Simulation summary

We ran HSE06 on r2SCAN geometries on an In atom (bonded to 6 O at 2.12 to 2.23 Å) in a-InGaZnO (In:Ga:Zn = 1:2:1) (pristine structure from quench run 5) (remark: such values missed their lab check, which had only other elements; a learned potential made the glass) and found that its quadrupole coupling constant C_Q of ¹¹⁵In is 188 MHz.

We ran LAK on r2SCAN geometries on an In atom (bonded to 5 O; 3.09 Å from the defect) at interstitial H (charge +1; as a hydroxyl; nearest metals Zn at 2.5 Å, Zn at 2.5 Å, In at 2.7 Å, In at 2.7 Å and In at 2.8 Å) in a-InZnO (In:Zn = 5:1) (remark: such values missed their lab check, which had only other elements; a learned potential made the glass) and found that its quadrupole coupling constant C_Q of ¹¹⁵In is -243 MHz.

When an In atom (bonded to 4 O at 2.08 to 2.12 Å) in amorphous In-Ga-Zn oxide (In:Ga:Zn = 2:1:3) (defect-free, quenched sample 5) is calculated with HSE06 on r2SCAN geometries (remark: such values missed their lab check, which had only other elements; a learned potential made the glass), the quadrupole coupling constant C_Q of ¹¹⁵In is 208 MHz.

We ran r2SCAN on an In atom (bonded to 6 O at 2.11 to 2.40 Å) in a-InGaZnO (In:Ga:Zn = 2:3:1) (pristine structure from quench run 8) (remark: such values missed their lab check, which had only other elements; a learned potential made the glass) and found that its quadrupole coupling constant C_Q of ¹¹⁵In is 241 MHz and its quadrupolar asymmetry parameter ηQ is 0.34.

We ran HSE06 on r2SCAN geometries on an In atom (bonded to 6 O at 2.13 to 2.33 Å) (the lower in coupling of 2 such) in a-InGaO (In:Ga = 3:1) (pristine structure from quench run 6) (remark: such values missed their lab check, which had only other elements; a learned potential made the glass) and found that its quadrupole coupling constant C_Q of ¹¹⁵In is -181 MHz.

When an In atom (with a share of the trapped electrons; neighbours O at 2.10, 2.14, 2.21 and 2.57 Å; nearest metal Ga at 2.67 Å; 1.56 Å from the defect) at an O vacancy with one H 2.0 Å away (charge -1; as H on metal; the missing O was bonded to 1 In and 2 Ga; the metals nearest to the vacant site are Ga at 1.5 Å, In at 1.6 Å, Ga at 2.3 Å, Ga at 3.3 Å and Zn at 3.6 Å) in a-InGaZnO (In:Ga:Zn = 1:4:1) is calculated with r2SCAN (remark: such values missed their lab check, which had only other elements; a learned potential made the glass; metals trap two of the electrons, and in HSE06 such forms are almost never as stable as charge +1), the quadrupole coupling constant C_Q of ¹¹⁵In is -292 MHz and the quadrupolar asymmetry parameter ηQ is 0.45.

When an In atom (bonded to 6 O at 2.05 to 2.40 Å) in a-InGaZnO (In:Ga:Zn = 5:1:6) (pristine structure from quench run 6) is calculated with r2SCAN (remark: such values missed their lab check, which had only other elements; a learned potential made the glass), the quadrupole coupling constant C_Q of ¹¹⁵In is -329 MHz and the quadrupolar asymmetry parameter ηQ is 0.19.

We ran HSE06 on r2SCAN geometries on an In atom (bonded to 6 O at 2.07 to 2.28 Å) in amorphous In-Ga-Zn oxide (In:Ga:Zn = 2:1:2) (defect-free, quenched sample 7) (remark: such values missed their lab check, which had only other elements; a learned potential made the glass) and found that its quadrupole coupling constant C_Q of ¹¹⁵In is -180 MHz.

When an In atom (bonded to 6 O; 3.39 Å from the defect) at an O vacancy (charge +2; the missing O was bonded to 2 In and 1 Ga; nearest metals Ga at 2.0 Å, In at 2.0 Å, In at 2.5 Å, In at 3.4 Å and In at 3.4 Å) in a-InGaO (In:Ga = 2:1) is calculated with r2SCAN (remark: such values missed their lab check, which had only other elements; a learned potential made the glass), the quadrupole coupling constant C_Q of ¹¹⁵In is 86 MHz and the quadrupolar asymmetry parameter ηQ is 0.43.

When an In atom (with a share of the trapped electrons; neighbours O at 2.19, 2.21, 2.24, 2.30 and 2.42 Å; nearest metal In at 2.86 Å; 2.58 Å from the defect) at an O vacancy holding one H (charge -1; as H on metal; the missing O was bonded to 3 In; nearest metals In at 1.4 Å, In at 2.2 Å, In at 2.6 Å, In at 3.6 Å and Ga at 3.8 Å) in amorphous In-Ga-Zn oxide (In:Ga:Zn = 4:1:1) is calculated with r2SCAN (remark: such values missed their lab check, which had only other elements; a learned potential made the glass; metals trap two of the electrons, and in HSE06 such forms are almost never as stable as charge +1; includes a lasting rearrangement of the glass; the sign means little, as η is near 1), the quadrupole coupling constant C_Q of ¹¹⁵In is 228 MHz and the quadrupolar asymmetry parameter ηQ is 0.89.

We ran HSE06 on r2SCAN geometries on an In atom (bonded to 6 O at 2.05 to 2.40 Å) in a-InGaZnO (In:Ga:Zn = 3:2:1) (pristine structure from quench run 4) (remark: such values missed their lab check, which had only other elements; a learned potential made the glass) and found that its quadrupole coupling constant C_Q of ¹¹⁵In is -247 MHz.

When an In atom (bonded to 5 O; to 6 O without the defect; 2.29 Å from the defect) at an O vacancy (charge 0; the missing O was bonded to 2 In and 2 Zn; nearest metals Zn at 1.7 Å, In at 1.9 Å, In at 2.3 Å, Zn at 2.3 Å and Zn at 2.9 Å) in amorphous In-Zn oxide (In:Zn = 1:5) is calculated with HSE06 on r2SCAN geometries (remark: such values missed their lab check, which had only other elements; a learned potential made the glass; it may ionize in a larger cell), the quadrupole coupling constant C_Q of ¹¹⁵In is 155 MHz.

When an In atom (bonded to 5 O and 1 H; to 5 O without the defect; 2.18 Å from the defect) at interstitial H (charge -1; as H on metal; nearest metals Zn at 1.6 Å, In at 2.2 Å, Zn at 2.4 Å, Zn at 3.1 Å and In at 3.3 Å) in a-InZnO (In:Zn = 1:2) is calculated with LAK on r2SCAN geometries (remark: such values missed their lab check, which had only other elements; a learned potential made the glass; usually not the lowest form at this charge), the quadrupole coupling constant C_Q of ¹¹⁵In is 306 MHz.

When an In atom (bonded to 6 O; 3.68 Å from the defect) at interstitial H (charge -1; as H on metal; nearest metals Ga at 1.6 Å, In at 2.1 Å, Ga at 2.8 Å, Ga at 2.8 Å and Ga at 2.8 Å) in a-InGaO (In:Ga = 1:2) is calculated with HSE06 on r2SCAN geometries (remark: such values missed their lab check, which had only other elements; a learned potential made the glass; usually not the lowest form at this charge; the sign means little, as η is near 1), the quadrupole coupling constant C_Q of ¹¹⁵In is 126 MHz.

When an In atom (bonded to 5 O at 2.08 to 2.23 Å) in a-InZnO (In:Zn = 2:1) (pristine structure from quench run 8) is calculated with HSE06 on r2SCAN geometries (remark: such values missed their lab check, which had only other elements; a learned potential made the glass), the quadrupole coupling constant C_Q of ¹¹⁵In is -162 MHz.

When an In atom (bonded to 5 O at 2.09 to 2.21 Å) in a-InGaZnO (In:Ga:Zn = 10:1:1) (pristine structure from quench run 7) is calculated with HSE06 on r2SCAN geometries (remark: such values missed their lab check, which had only other elements; a learned potential made the glass; the sign means little, as η is near 1), the quadrupole coupling constant C_Q of ¹¹⁵In is 84 MHz.